Calculated properties

Crystal & Space group & Theory & Theoretical Eg^dir [eV] \\
\hline
NaAgCl2 & P-3m1 & HSE06@PBE & 3.084 \\